First-principles data

* Ga4N2PAs (Cm, no. 8): r2SCAN+D4 N(E) within ~0.2 eV of EF 0.086 states/eV per atom